| Formula | Symmetry | Method | g(E_F) [per eV per atom] |
|---|---|---|---|
| La2IrGa | P21/m | DFT (r2SCAN) | 0.80 |
| Tl2Fe2O7 | R-3m | r²SCAN+U | 0.13 |
| Nb4VMn5 | P4/mmm | DFT (r2SCAN) | 0.58 |
| La3Pd2Ag4 | C2/m | DFT (r2SCAN) | 0.63 |
| BaSr2Ag2 | P4/mbm | DFT (r2SCAN) | 0.56 |
| quaternary Heusler CrFeCoGa | - | DFT (r2SCAN) | 0.33 |
| Sc2Pd9Bi | P4/mmm | DFT (r2SCAN) | 0.19 |
| Hf5Rh2In4 | Pbam | DFT (r2SCAN) | 0.24 |